r2SCAN run on Ta2Nb5Ir [I4/mmm] finished: enthalpy of formation = -0.2 eV per atom
r2SCAN run on TiCrAs2 [P-3m1] finished: elastic shear modulus = 71 GPa, Young's modulus of elasticity = 173 GPa
r2SCAN+U run on CrSO4·3H2O [Cc], neutral O vacancy, O-rich finished: energy of formation = 3.1 eV
r2SCAN+rVV10 run on HgSn3SbP [P2_1/m], (10-3) facet (remark: perhaps lowered by a distortion) finished: γ_surf = 0.5 J/m^2
r2SCAN, against HSE06's band edges run on black zinc diphosphide, Cr incorporated on the P sublattice finished: donor depth below E_c = 1.13 eV, acceptor transition level relative to the valence band maximum = 0.65 eV, trap depth of the deepest defect level, relative to the nearest band edge = 0.65 eV
r2SCAN+rVV10 run on BaThN2 [R-3m] finished: elastic shear modulus = 59 GPa, Young's modulus of elasticity = 152 GPa
r2SCAN+rVV10 run on Zn5SeS4 [I-4] finished: total magnetic moment per atom = 0.0 Bohr magnetons per atom
r2SCAN run on Ba4Cu2Sc2O9 [Pmmm] finished: atomic volume = 16 A^3/atom
r2SCAN run on ZrFeAl [Imma] finished: mean formation energy of a set of vacancies = 2.61 eV
r2SCAN run on Mn2Pd7Sn3 [P-3m1] (remark: the magnetic order is undecided) finished: largest local moment = 4.17 μB, magnetization = 0.53 T, Fermi-level spin polarization magnitude = 5 %, energy advantage of parallel spin alignment over the best alternative arrangement = 7 meV per magnetic atom
r2SCAN run on Fe2Pt5 [C2/c] finished: mass per unit volume = 17.59 g/cm^3, formation energy ΔE_cp relative to the most competing phases = 66 meV per atom, atomisation energy per atom = 5.63 eV per atom, Fermi-level density of states = 0.68 per eV per atom
r2SCAN run on Li4Pr3Ge4 [Immm] finished: elastic shear modulus = 47 GPa, Young's modulus of elasticity = 111 GPa